First-principles data

## N2H4(ads) → NH2NH(ads) + H(ads) on Mo(321) at a Br precoverage of 6.3 nm⁻², 1.11 nm² cell
harmonic transition-state theory on r2SCAN+rVV10//rev-vdW-DF2 results
remark: the same calculation in rev-vdW-DF2 missed its lab check on clean surfaces' barriers; the barrier may be too high, as the path starts above the reactants' lowest state
log10 k_fwd (s⁻¹) at 200 °C: 7.0
log10 k_fwd (s⁻¹) at 300 °C: 8.1
log10 k_fwd (s⁻¹) at 400 °C: 8.8
log10 of the reverse rate constant in s⁻¹ at 300 °C, per site at unit coverages: -0.9

## amorphous HfO2 with 6.7 F per nm², Si atom (bonded to 3 C and Cl) of intact adsorbed SiMe3Cl, coverage 0.84 per nm²
HSE06 ΔSCF on r2SCAN+rVV10 geometries results
remark: not checked against measurements; one small patch, and a learned potential made the glass; the surface is metastable, as it has a lower form
ΔBE(Si 2p3/2) vs. Si bonded to 3 C and 1 Cl in Me3SiCl(g): 0.34 eV

## indium gallium oxide (amorphous, 2 In per 1 Ga), In atom (bonded to 6 O; to 5 O without the defect; 2.72 Å from the defect) at an O vacancy holding one H (charge +1; as H on metal; the missing O was bonded to 2 In and 2 Ga; nearest metals Ga at 1.8 Å, Ga at 2.6 Å, In at 2.7 Å, Ga at 3.5 Å and Ga at 3.5 Å)
LAK on r2SCAN geometries results
remark: such values missed their lab check, which had only other elements; a learned potential made the glass; includes a lasting rearrangement of the glass
¹¹⁵In NMR quadrupolar coupling parameter C_Q: -399 MHz

## GaN, manganese-for-gallium substitution next to a zinc-for-gallium substitution, charge -1, spin 2, about Cs symmetry, nucleus: Ga with 4 N at 1.92 to 1.95 Å, 3.2 Å from the atom with the most spin, mean of 2 alike
r2SCAN on HSE06 geometries results
⁶⁹Ga quadrupole coupling constant: -4.20 MHz
Voronoi atomic spin population ρ: 0.013 electrons

## GaInO4Zn (space group R3m), strontium-for-gallium substitution, ordered model, charge -1, no free-carrier scattering, 1e20 defects/cm³
HSE06 (partly with r2SCAN force constants) + T-matrix and Boltzmann transport results
remark: the same calculation in r2SCAN missed its lab check on dopants that give free carriers; the real, disordered material conducts heat much less well
mean phonon-defect scattering rate τ⁻¹ at 0.5 THz from the mass perturbation V_M alone: 0.00037 ns⁻¹
mean phonon-defect scattering rate τ⁻¹ at 1 THz from the mass perturbation V_M alone: 0.0060 ns⁻¹
mean phonon-defect scattering rate τ⁻¹ at 1.5 THz from the mass perturbation V_M alone: 0.036 ns⁻¹
mean phonon-defect scattering rate τ⁻¹ at 2 THz from the mass perturbation V_M alone: 0.098 ns⁻¹
mean phonon-defect scattering rate τ⁻¹ at 3 THz from the mass perturbation V_M alone: 0.17 ns⁻¹
mean phonon-defect scattering rate τ⁻¹ at 4 THz from the mass perturbation V_M alone: 2.0 ns⁻¹

## AlSb (space group F-43m), recoiling Al atom, bonded to 4 Sb, 144-atom cell at 0 K, kicked about 3° off [-1-1-1], 68° from pointing at a bonded neighbour, on a line that passes 2.3 Å from the Sb atom 4.6 Å ahead
r2SCAN molecular dynamics results
maximum PKA displacement at a recoil energy of 14.3 eV: 6.23 Å
maximum PKA displacement at a recoil energy of 17.2 eV: 6.33 Å
maximum PKA displacement at a recoil energy of 20.6 eV: 6.42 Å
maximum PKA displacement at a recoil energy of 22.6 eV: 6.47 Å
maximum PKA displacement at a recoil energy of 24.8 eV: 6.51 Å

## InP (space group F-43m), Te on P's site at the P core of the 30° Shockley partial, Burgers vector 1/6⟨112⟩, line along ⟨110⟩, glide plane (111), core structure: glide set, with its core atoms paired along the line, one defect per 16.7 Å of line
r2SCAN meta-GGA results
remark: not checked against measurements; includes the potential of a charged line, which depends on the cell
core-site defect level (+1/-1) above bulk E_v: 0.58 eV

## zb-AlN:Li,Hf with Li on 8.33% and Hf on 16.7% of cation sites, stress-free, one quasi-random Al36Hf8Li4N48 cell
DFT-LDA results
remark: not checked against measurements
a-axis lattice parameter: 4.447 Å

## corundum (Al2O3), carbon-for-oxygen substitution next to a gallium-for-aluminum substitution, charge +3, spin 1/2, about C1 symmetry, nucleus: O with 1 C at 1.42 Å and 3 Al at 1.95 to 2.08 Å, 1.42 Å from the atom with the most spin
HSE06 hybrid DFT results
p-orbital spin population in the atom's PAW sphere: 0.051 electrons

## gallium zinc oxide (amorphous, 5 Ga per 1 Zn), O atom (bonded to 3 Ga and 1 Zn; 2.83 Å from the defect) at an O vacancy with one H 2.1 Å away (charge -1; as H on metal; the missing O was bonded to 3 Ga; the metals nearest to the vacant site are Ga at 1.5 Å, Ga at 1.7 Å, Ga at 2.5 Å, Ga at 3.5 Å and Zn at 3.5 Å)
r2SCAN meta-GGA results
remark: not checked against measurements; a learned potential made the glass; metals trap two of the electrons; without the cell's charged background, about 0.2 eV higher per unit of positive charge; with the core hole its sign may differ
O 1s binding energy shift without final-state effects, relative to the O average in the defect-free film: 0.02 eV
O 1s binding energy shift without final-state effects, relative to the same atom in the absence of the defect: -0.27 eV

## Si2Ta (space group P6_222), free-standing wire, 0.47 nm across and running along [0001],, 8 atoms per repeat, as Ta3Si5, 300 K, current along the wire
RPBE on rescaled r2SCAN geometries results
remark: not checked against measurements; very sensitive to the Fermi level
ballistic conductance G with a rigid -0.2 eV shift of the Fermi level: 2.92 G₀
ballistic conductance G with a rigid -0.1 eV shift of the Fermi level: 2.91 G₀
ballistic conductance G with a rigid +0.1 eV shift of the Fermi level: 1.05 G₀
ballistic conductance G with a rigid +0.2 eV shift of the Fermi level: 0.986 G₀

## α-cristobalite SiO2(101) surface with 4.9 single silanol groups per nm², N atom (in C4H13N2O3Si; bonded to 2 C and Si; accepting an H bond from O) of the adsorbed product of the step O-SiH(NMe2)2* + O3 → O-Si(NMe2)2(OOOH)* (earlier: SiH(NMe2)3 binds at O-H and loses NMe2 as HNMe2), coverage 0.61 per nm²
r2SCAN on r2SCAN+rVV10 geometries results
remark: the product may have lower forms
Bader atomic charge q(N) in the electronic ground state: -1.54 e
net Bader charge of the core-ionized nitrogen atom, core-hole charge included: -1.33 e
core-hole-induced increase in the adsorbate's Bader electron count (overestimates CT): 0.12

## RuAl(110) with 1.0 F per nm² on the terrace, etch step *Ru + *F → RuF(g) (the Ru is an adatom, and takes F from the terrace), 1.00 nm² cell
r2SCAN+rVV10 results
remark: r2SCAN+rVV10's magnetism here may be an artefact
Bader charge of the reacting Al atom at the transition state: 2.00 e
Bader charge of the reacting Ru atom at the transition state: -0.13 e
Bader charge of the reacting F atom at the transition state: -0.72 e

## clean (-111) facet of m-ZrO2, band of the antisymmetric C-H stretch of CH3 bonded to Si (6 modes per cell) at the reacting site after the step SiMe3(NMe2) → SiMe3* + NMe2*, 1.3 nm² cell
DFT (PBEsol) results
remark: not checked against measurements; the product may have lower forms
IR intensity per cell with the field normal to the surface: 12 km/mol

## PbZrO3 (space group Pbam), Mo on Zr's site
G₀W₀@r2SCAN + r2SCAN relaxation energies results
remark: less sure for a partly filled d or f shell; the host's gap is unsure; not converged with the cell's size; not checked against measurements
trap level E_t − E_v (1+/2+): 2.29 eV

## SiH3N(CH3)2* → SiH2N(CH3)2* + H*, Ni/Si-terminated NiSi(111), 1.9 acac nm⁻² precoverage, 1.54 nm² cell, acac: acetylacetonate
optB88-vdW//rev-vdW-DF2 results
remark: the same calculation in rev-vdW-DF2 missed its lab check on clean surfaces' barriers; an adsorbed state may be short-lived; the saddle has no imaginary mode on a rigid slab
reaction barrier measured from the adsorbed reactant: 0.36 eV